Within optB88-vdW//rev-vdW-DF2, CHCHO(a) → C$_2$H$_2$(a) + O(a) on the Ru(10-11) facet (remark: not checked against measurements) is found to have a ΔE of reaction with adsorbates at infinite separation of -0.89 eV.

Within rev-vdW-DF2, SiF$_4$(a) → SiF$_3$(a) + F(a) on the Mo(111) facet (remark: not checked against measurements) is found to have a ΔE of reaction with adsorbates at infinite separation of -1.59 eV.